the gas-phase ion-pair formation e⁻ + Et2S2 → CH3CH2SS⁻ + C2H5⁺ + e⁻ (parent molecule: diethyl disulfide) was studied in ωB97M-V//ωB97X-D3(BJ) (remark: not checked against measurements), where its thermochemical threshold energy at 0 K equals 8.75 eV.

Within ωB97M-V//ωB97X-D3(BJ), the gas-phase ion-pair formation e⁻ + NbFCl → NbF⁺ + Cl⁻ + e⁻ (remark: not checked against measurements) is found to have a thermochemical threshold energy at 0 K of 8.71 eV.

Within r2SCAN-D4//ωB97X-D3(BJ), the GaH + H⁻ channel of DEA to gaseous GaH₂ (remark: not checked against measurements) is found to have a thermochemical threshold energy at 0 K of 1.17 eV.

Within r2SCAN-D4//ωB97X-D3(BJ), the gas-phase electron-impact dissociative ionization e + Si₂F₆ → SiF₃⁺ + SiF₃ + 2e (parent molecule: hexafluorodisilane) (remark: not checked against measurements) is found to have a thermochemical threshold energy at 0 K of 12.64 eV.